Simulation summary

MnS₂O₆F₂ [#147] by r2SCAN+U+rVV10 → elastic shear modulus 13.6 GPa, Young's modulus (Y) 33.4 GPa, Poisson ratio 0.22, volumetric mass density 2.79 g/cm^3, bulk modulus −V(∂P/∂V) 20.1 GPa, universal anisotropic index 1.4; vs expt.: MnS2O6F2 (phase not stated): density = 2.64 g/cm³ (powder, 296 K, displacement in CCl4)
Mn₁₃Al₄Sb₂Si₂O₂₈ [#12] by r2SCAN+U → elastic shear modulus 55.4 GPa, Young's modulus (Y) 147 GPa, Poisson ratio 0.33, volumetric mass density 4.56 g/cm^3, bulk modulus −V(∂P/∂V) 140 GPa, universal anisotropic index 0.14
NbAsO₄ [#2] by r2SCAN → elastic shear modulus 38.0 GPa, Young's modulus (Y) 88.6 GPa, Poisson ratio 0.17, volumetric mass density 4.65 g/cm^3, bulk modulus −V(∂P/∂V) 41.4 GPa, universal anisotropic index 0.90
Ca₆FeN₅ [#193] by r2SCAN → elastic shear modulus 38.4 GPa, Young's modulus (Y) 99.8 GPa, Poisson ratio 0.30, volumetric mass density 2.99 g/cm^3, bulk modulus −V(∂P/∂V) 82.9 GPa, universal anisotropic index 0.59